Crystal & Symmetry & Functional & Result \\
\hline
Ga$_3$La$_3$Pd & C2/m & DFT (r2SCAN) & states at the Fermi level per eV per atom of its element (La 5d) 0.73; states at the Fermi level per eV per atom of its element (La 4f) 0.090; states at the Fermi level per eV per atom of its element (Pd 4d) 0.21; states at the Fermi level per eV per atom of its element (Ga 4s) 0.025; states at the Fermi level per eV per atom of its element (Ga 4p) 0.60 \\
Ba3Ni4Ge4 & Immm & DFT (r2SCAN) & states at the Fermi level per eV per atom of its element (Ba 5d) 0.48; states at the Fermi level per eV per atom of its element (Ni 3d) 0.65; states at the Fermi level per eV per atom of its element (Ge 4s) 0.029; states at the Fermi level per eV per atom of its element (Ge 4p) 0.62 \\